Calculations on non-crystalline Co20Si80 (melt-quenched, ferromagnetic initial moments, static lattice, two-current model) with PBEsol + Kubo-Greenwood (remark: this method missed its lab check on glasses; spin mixing could raise it; such Si-rich glasses come out far too low; not fully relaxed; a learned potential made the glass) yield a ρ_0 of 196 μΩ·cm. Calculations on a surface F atom (bonded to Hf, and to Mo of the adsorbate; 2.0 Å below the adsorbate-free surface's top heavy atom) beside intact adsorbed MoO2Cl2 on a-HfO2 with F coverage of 6.7 nm⁻² (adsorbed at a surface density of 0.84 × 10¹⁴ per cm²) with r²SCAN on r²SCAN+rVV10 geometries (remark: one small patch, and a learned potential made the glass; the surface is metastable, as it has a lower form; at best metastable, as a reacted form is lower) yield a Bader charge on F in the ground state of -0.75 e and a final-state partial charge on F from Bader analysis, including the charge of the core hole of -0.03 e. Calculations on the Co interstitial in zinc-blende SiGe (an ordered alloy, charge 0, spin 3/2, about Td symmetry, nucleus: Ge with 4 Si at 2.40 to 2.41 Å, 4.86 Å from the atom with the most spin, mean of 4 alike) with r²SCAN on HSE06 geometries (remark: the isotropic part lacks core polarization) yield an a_iso(⁷³Ge) of -9.36 MHz and a ⁷³Ge dipolar hyperfine constant T (A∥ = a_iso + 2T) of -0.18 MHz. With rev-vdW-DF2, we obtain for an ordered monolayer of the carboxylic acid C9H18O2 (R-COOH → RCOO* + H*, R = octyl, H* on a surface anion) on bare hexagonal La2O3(0001) (2.99 molecules per nm², 2 per cell) (remark: includes a rearrangement of the surface) a number of gauche defects in the chains of 0 per cell, a number of adsorbate–surface bonds averaged over the molecules of 4 per molecule and an average O(molecule)–La(surface) bond distance of 2.77 Å. Calculations on the etch step F(g) → F (on the site's own Ge), with the surface's Ge-Ge parted (the first reaction of F• near the Ge-Ge back bond of (*Ge)(*GeF)GeF2; once the site has reacted with 1 F2) on Ge(110), with one F on each top Ge atom (1.36 nm² cell) with rev-vdW-DF2//r²SCAN+rVV10 (remark: not checked against measurements) yield a reaction energy from the separated reactants to the product of -3.40 eV. Calculations on Ir grain-boundary diffusion in fcc Rh along the Σ5 (310)[001] symmetric tilt boundary with RPBE (remark: the same calculation in r2SCAN missed its lab check; may depend on the cell's width) yield a Q = E_f + E_m along [1-30] (E_f = 0 if no defect must form) of 1.51 eV, an activation energy difference relative to bulk diffusion, along the easiest direction of -2.42 eV and an effective boundary activation energy with segregation, Q_gb + E_seg, minus the bulk activation energy (lowest-Q direction) of -2.46 eV. With r²SCAN, we obtain for an excess Co atom in non-crystalline Si4O5N2 (q = +1 e, averaged over the simulation cells) (remark: a learned potential made the glass) a Bader net charge q_B of Co at the initial site of the migration path of 0.71 e, an initial-state total magnetic moment for migration of 2 μ_B, a NN distance of Co (initial state, IS, of the migration path) of 1.89 Å and a strain energy of the amorphous host at the initial state of the hop of 1.16 eV. With PBEsol on rescaled r²SCAN geometries, we obtain for cleavage through a sheet of Al on Cu sites in the (111) plane of Cu (Fm-3m) (18.09 Al per nm² or 1 per primitive cell of the plane, neutral cell, cut between atomic planes 2.06 Å apart) (remark: not checked against measurements) a relaxed work of separation W_sep (both surfaces combined) of 2.66 J/m^2. With r²SCAN+rVV10, we obtain for the band of the symmetric C-H stretch of CH2 bonded to C and N (mixed with the symmetric C-H stretch of CH3 bonded to N; the lower in wavenumber of 2 such; one mode per cell) at the reacting site after the step O-H* + Hf(NEtMe)4 → O-Hf(NEtMe)3* + HNEtMe on OH-terminated α-cristobalite SiO2(101) with 4.9 single Si-OH groups per nm² (cell area 1.6 nm²) (remark: such values missed their lab check in r2SCAN+rVV10; the product may have lower forms) a band position (harmonic approximation) of 2916 cm⁻¹, a band position with Morse anharmonic correction of 2778 cm⁻¹ and a harmonic frequency with H replaced by D of 2122 cm⁻¹. Calculations on the aqueous cleavage of the Si-O bond of Si(OH)3-OC(O)CH3 (a cluster model of deposited SiO2) by HF with H3O⁺ (reactants plus 3 explicit H2O, preformed etchant complex conc. 1 M, associative mechanism) with ωB97M-V/SMD//B3LYP-D4 (remark: this method missed its lab check; in ωB97M-V/SMD it lies below a neighboring minimum, so is no barrier from that side) yield a free energy of the second transition state (Si–O bond breaking) relative to the isolated reactants at 25 °C of 5.7 kJ/mol. With transition-state theory on rev-vdW-DF2//r²SCAN+rVV10, we obtain for the reaction O-H* + ZrCp(NMe2)3 → O-Zr(C5H5)(NMe2)2* + HNMe2 (first ligand exchange) on hydroxylated β-Ga2O3(010) surface (5.8 terminal OH nm⁻², 5.8 bridging OH nm⁻²) (1.37 nm² surface cell) (remark: r2SCAN+rVV10 missed its lab check on barriers; a barrierless path may exist; a lower path may exist) a log10 of the rate constant in s⁻¹ from the adsorbed state at 100 °C of 9.2, a log10 of the rate constant in s⁻¹ from the adsorbed state at 200 °C of 9.7, a log10 of the rate constant in s⁻¹ from the adsorbed state at 300 °C of 10.1 and a log10 of the rate constant in s⁻¹ from the adsorbed state at 400 °C of 10.3. With TASK on r²SCAN geometries, we obtain for cubic SrTiO3 (Pm-3m) with Nb on 3.7% of the Ti sites (6.2×10²⁰ cm⁻³) (periodic array of neutral dopants, at the undoped r2SCAN lattice, no spin-orbit coupling) (remark: not checked against measurements; forms that distort the whole host were lower) an electron–dopant coupling strength (RMS matrix element × cell volume, Δk = 0.54 Å⁻¹, 0.04 eV from the CB edge) of 28 eV Å³. Calculations on substitutional Au on the Hf site in HfZrO4 (#7) (M_tot = 1 μ_B at q = -4, M_tot = 0 μ_B at q = -5, metastable state at q = -4) with r²SCAN (remark: one charge is never the lowest (negative U); it has rearranged away from the named sites; an unsure charge correction) yield a mass-weighted structural difference ΔQ = (Σ m_i ΔR_i²)^½ between charge states -4 and -5 of 4.02 amu^½ Å and a largest atomic displacement between the -4 and -5 charge states of 0.24 Å. Calculations on the etch step (*Si)(*SiH)Si(OH)2 + H2O(g) + NH3(g) → (*Si)Si(OH)3 + *SiH2 + NH3(g) (H2O breaking the Si-Si chain bond, with NH3 as the proton's relay; once the site has reacted with 1 H2O) on Si(110) surface with each topmost Si atom bonded to one H atom (1.25 nm² surface cell) with rev-vdW-DF2//r²SCAN+rVV10 (remark: not checked against measurements; other bonds change too) yield a reaction energy from separated reactants to separated products of -0.21 eV, a ΔE_rxn from isolated reactants to adsorbed products (before desorption) of -0.34 eV and an E_des of the gaseous product of 0.13 eV. With rev-vdW-DF2, we obtain for HCOOH adsorbed on Ru(0001) precovered with 2.9 tmm per nm² (1.02 nm² cell, tmm: trimethylenemethane) a q_ads (Bader) of -0.72 e, an adsorption-induced work function change of 0.05 eV and an ω_max of the adsorbate (harmonic) of 3513 cm⁻¹. Calculations on an O atom (bonded to 2 In and 2 Zn; 2.72 Å from the defect) (the higher in shift of 2 such) at an O vacancy holding two H (charge 0; as two H on metals; the missing O was bonded to 3 In and 1 Zn; nearest metals Zn at 2.3 Å, In at 2.3 Å, In at 2.4 Å, In at 2.5 Å and In at 3.0 Å) in amorphous In-Ga-Zn-O (In:Ga:Zn = 1:3:6) with r²SCAN (remark: not checked against measurements; a learned potential made the glass; with the core hole its sign may differ) yield an O 1s binding energy shift in the initial-state approximation, relative to the O mean in the pristine film of 0.29 eV and an initial-state chemical shift of the O 1s XPS binding energy from the same atom's defect-free value of 0.08 eV. Calculations on Mn on Ga's site next to a vacancy of N in wurtzite GaN (P63mc) (net spin 4 μB at charge +3 and 3 μB at charge +2) with HISS yield a mass-weighted structural difference ΔQ = (Σ m_i ΔR_i²)^½ between charge states +3 and +2 of 3.68 amu^½ Å and a largest atomic displacement between the +3 and +2 charge states of 0.24 Å. Calculations on substitutional Co on the Zr site in monoclinic ZrO2 (charge 0, spin 5/2, about C1 symmetry, nucleus: O with 1 Co at 1.84 Å and 2 Zr at 2.11 to 2.18 Å, 1.84 Å from the atom with the most spin) with HSE yield a smallest-magnitude principal value of the ¹⁷O hyperfine tensor of -10.6 MHz, a ¹⁷O principal hyperfine coupling constant (middle by magnitude) of -19.9 MHz, a ¹⁷O A-tensor eigenvalue of largest magnitude of -21.6 MHz and a core spin-polarisation contribution to A_iso(¹⁷O) of 8.62 MHz. With ωB97M-V//ωB97X-D3(BJ), we obtain for the reactant complex (RC) of the protolysis Hf(CH3O)Cl3(g) + CH3OH(g) → Hf(CH3O)2Cl2(g) + HCl(g) (calculated as a singlet) (remark: not checked against measurements) a H(298 K) − ΣH(free reactants, 298 K) of -82.7 kJ/mol. Calculations on P diffusion along the Σ3(112)[1-10] symmetric tilt GB in fcc Ir with GGA-PBEsol (remark: the same calculation in r2SCAN missed its lab check) yield a segregation energy referenced to the solute's lowest-energy site in bulk Ir (negative values favor segregation) of -1.23 eV. Calculations on SiN(CH3)2 adsorbed on Ru/Si-terminated CsCl-type RuSi(110) precovered with 6.2 C per nm² (0.97 nm² cell) with rev-vdW-DF2 (remark: the surface itself rearranges; the layer rearranges into a higher form than its reference, and a lower one may exist; an adsorbed state may be short-lived; may include a further rebuilding of the surface) yield a smallest bond length between Si of the adsorbate and Ru of the surface of 2.33 Å, a shortest Si(adsorbate)–Si(surface) bond length of 2.52 Å, a C-N bond length of the adsorbed species of 1.46 Å and a N-Si bond length of the adsorbed species of 1.70 Å. Calculations on the step HCOOH* → HCO* + OH* on the (321) surface of molybdenum precovered with 2.4 (Cp) per nm² (surface cell area 1.67 nm²) with r²SCAN+rVV10//rev-vdW-DF2 (remark: not checked against measurements; the layer rearranges into a lower form than its reference; the layer has a lower arrangement that the search missed) yield a surface reaction energy ΔE, each adsorbate in its own cell of -1.73 eV. With r²SCAN+rVV10, we obtain for polar orthorhombic (Pca21) Hf0.5Zr0.5O2 with Ba on 3.12% of the cation sites and compensating vacancies on 1.56% of the O sites (on a (001) polar-phase template at -2% epitaxial strain, in its own energetically favored orientation, one Zr16Hf15BaO63 quasirandom configuration) (remark: not checked against measurements) a calculated band gap (counting any defect levels) of 4.36 eV. With HSE, we obtain for a pair made of substitutional Mg on the Al site and substitutional Ca on the Al site in AlN (charge -1, spin 1/2, about Cs symmetry, nucleus: Al with 4 N at 1.87 to 1.90 Å, 4.5 Å from the atom with the most spin, mean of 2 alike) (remark: rough, as it's sensitive to the k-mesh; the isotropic part lacks core polarization) a smallest-magnitude principal component of A(²⁷Al) of 1.97 MHz, a principal ²⁷Al hyperfine coupling of second-largest magnitude of 1.99 MHz and a largest-magnitude principal value of the ²⁷Al hyperfine tensor of 6.28 MHz.